- intermetallic W₄Ta₃Mo (space group Pm, #6): DFT-r2SCAN mean distance from Mo to its 12 nearest neighbours 2.953 Å, mean distance from Ta to its 12 nearest neighbours 2.901 Å